Simulation summary

At the r2SCAN level, Cs3AgSe2 (cesium silver selenide) in R-3c, rhombohedral shows a total magnetic moment per atom of 0.00 μB/atom.
At the r2SCAN+rVV10 level, LiNbCl6 (lithium niobium chloride) in R-3, rhombohedral shows a total magnetic moment per atom of 0.00 μB/atom.